formula; case; method; remark; Ti 2p3/2 relative binding energy (substrate line set to zero) [eV]; Ti 2p3/2 XPS shift due to initial-state effects, measured from the substrate's own peak [eV]; screening component of the substrate-referenced titanium 2p3/2 binding-energy shift [eV]
hydroxylated (001) surface of anatase TiO2 with 4.7 terminal OH groups per nm²; "Ti atom (in C11H19O2Ti; bonded to 2 O and 5 C, and to O of the surface) of the adsorbed product of the step O-Ti(C5Me5)(OMe)2* + H2O → O-Ti(C5Me5)(OH)(OMe)* + MeOH (earlier: Ti(C5Me5)(OMe)3 binds at O-H and loses OMe as MeOH), adsorption density 0.78 nm⁻²"; r2SCAN ΔSCF on r2SCAN+rVV10 geometries; "its lab check passed, but had no case like this; the real surface's full reconstruction is left out; the product may have lower forms; less sure for a transition metal in a compound"; -1.06; -1.06; 0.00